{"compound": "Al ad-cluster of 6 atoms on Ir(111)", "system": "lowest heaped or upright form", "method": "r2SCAN+rVV10", "closest Al···Al contact within the cluster [angstrom]": 2.55, "shortest adsorbate–Ir(surface) distance [angstrom]": 2.42, "μ_spin(cluster), Hirshfeld [μB]": 0.0, "cluster–support adhesion energy, E_adh (gas-phase cluster fixed in the adsorbed geometry as reference, positive for binding) [eV]": 17.12}
{"compound": "aluminum cluster (n = 3) on a bare alpha-phase Al₂O₃(0001) substrate", "system": "lowest flat-lying form", "method": "r2SCAN+rVV10", "remark": "the flat form isn't level", "closest Al···Al contact within the cluster [angstrom]": 2.47, "shortest adsorbate–O(surface) distance [angstrom]": 1.85, "μ_spin(cluster), Hirshfeld [μB]": 0.9, "cluster–support adhesion energy, E_adh (gas-phase cluster fixed in the adsorbed geometry as reference, positive for binding) [eV]": 4.70}
{"compound": "cluster of 6 Al atoms on adsorbate-free Si(100) in the p(2×2) buckled-dimer reconstruction", "system": "lowest heaped or upright form", "method": "r2SCAN+rVV10", "closest Al···Al contact within the cluster [angstrom]": 2.51, "shortest adsorbate–Si(surface) distance [angstrom]": 2.41, "μ_spin(cluster), Hirshfeld [μB]": 0.0, "cluster–support adhesion energy, E_adh (gas-phase cluster fixed in the adsorbed geometry as reference, positive for binding) [eV]": 11.34}
{"compound": "2-atom Al nucleus on a substrate-free MoS₂ monolayer with one S vacancy for every 16 top S sites", "system": "lowest flat-lying form", "method": "r2SCAN+rVV10", "remark": "the flat form isn't level", "closest Al···Al contact within the cluster [angstrom]": 2.51, "shortest adsorbate–S(surface) distance [angstrom]": 2.34, "overall charge state of the cluster from Bader charge analysis [e]": 2.21, "μ_spin(cluster), Hirshfeld [μB]": 0.0, "cluster–support adhesion energy, E_adh (gas-phase cluster fixed in the adsorbed geometry as reference, positive for binding) [eV]": 4.54}
{"compound": "Al ad-cluster of 4 atoms on Pt(111)", "system": "lowest heaped or upright form", "method": "r2SCAN+rVV10", "closest Al···Al contact within the cluster [angstrom]": 2.60, "shortest adsorbate–Pt(surface) distance [angstrom]": 2.36, "overall charge state of the cluster from Bader charge analysis [e]": 4.13, "μ_spin(cluster), Hirshfeld [μB]": 0.2, "cluster–support adhesion energy, E_adh (gas-phase cluster fixed in the adsorbed geometry as reference, positive for binding) [eV]": 12.81}
{"compound": "6-atom Al cluster on bare β-Si₃N₄(0001)", "system": "lowest heaped or upright form", "method": "r2SCAN+rVV10", "remark": "the surface is metastable, as it has a lower form", "closest Al···Al contact within the cluster [angstrom]": 2.50, "shortest adsorbate–N(surface) distance [angstrom]": 1.87, "μ_spin(cluster), Hirshfeld [μB]": 0.0, "cluster–support adhesion energy, E_adh (gas-phase cluster fixed in the adsorbed geometry as reference, positive for binding) [eV]": 17.28}
{"compound": "Al ad-cluster of 2 atoms on Ti(0001)", "system": "lowest flat-lying form", "method": "GGA-PBEsol", "remark": "the program warned about an electronic state; the slab's magnetism may be an artefact", "closest Al···Al contact within the cluster [angstrom]": 2.81, "shortest adsorbate–Ti(surface) distance [angstrom]": 2.51, "μ_spin(cluster), Hirshfeld [μB]": 0.0, "cluster–support adhesion energy, E_adh (gas-phase cluster fixed in the adsorbed geometry as reference, positive for binding) [eV]": 6.37}
{"compound": "Al_2 on clean InP(110)", "system": "lowest flat-lying form", "method": "r2SCAN+rVV10", "remark": "the flat form isn't level", "closest Al···Al contact within the cluster [angstrom]": 2.66, "shortest adsorbate–P(surface) distance [angstrom]": 2.44, "overall charge state of the cluster from Bader charge analysis [e]": 1.26, "μ_spin(cluster), Hirshfeld [μB]": 0.0, "cluster–support adhesion energy, E_adh (gas-phase cluster fixed in the adsorbed geometry as reference, positive for binding) [eV]": 3.77}
{"compound": "4-atom Al cluster on bare Ta-terminated θ-TaN(0001)", "system": "lowest flat-lying form", "method": "GGA-PBEsol", "closest Al···Al contact within the cluster [angstrom]": 2.53, "shortest adsorbate–Ta(surface) distance [angstrom]": 2.65, "overall charge state of the cluster from Bader charge analysis [e]": 0.26, "μ_spin(cluster), Hirshfeld [μB]": 0.0, "cluster–support adhesion energy, E_adh (gas-phase cluster fixed in the adsorbed geometry as reference, positive for binding) [eV]": 11.29}
{"compound": "supported Al cluster of 2 atoms on α-SiO₂(101) (cristobalite) with 4.9 single SiOH/nm²", "system": "lowest flat-lying form", "method": "r2SCAN+rVV10", "closest Al···Al contact within the cluster [angstrom]": 2.64, "shortest adsorbate–O(surface) distance [angstrom]": 2.06, "overall charge state of the cluster from Bader charge analysis [e]": 0.21, "μ_spin(cluster), Hirshfeld [μB]": 1.7, "cluster–support adhesion energy, E_adh (gas-phase cluster fixed in the adsorbed geometry as reference, positive for binding) [eV]": 0.93}
{"compound": "Al ad-cluster of 5 atoms on Ta(110)", "system": "lowest flat-lying form", "method": "r2SCAN+rVV10", "closest Al···Al contact within the cluster [angstrom]": 2.60, "shortest adsorbate–Ta(surface) distance [angstrom]": 2.66, "overall charge state of the cluster from Bader charge analysis [e]": 0.05, "μ_spin(cluster), Hirshfeld [μB]": 0.0, "cluster–support adhesion energy, E_adh (gas-phase cluster fixed in the adsorbed geometry as reference, positive for binding) [eV]": 12.80}